Calculated properties

1. amorphous phase of SrTiO3, reaction Sr-O + H2O → Sr-OH + H-O of one molecule with one Sr-O bond, at one 2.59 Å bond picked as typical, with the attacked Sr bonded to 7 O, and the leaving O to 1 Ti and 3 Sr at angles of 89°, 97° and 110° to the bond, with the molecule beside it, before it reacts: r2SCAN+rVV10 (remark: a learned potential made the glass; other bonds change too) distance from the attacked Sr to the leaving O 4.18 Å, distance from the attacked Sr to the molecule's O 2.49 Å, distance from the molecule's O to the transferred H 1.01 Å, distance from the leaving O to the transferred H 3.66 Å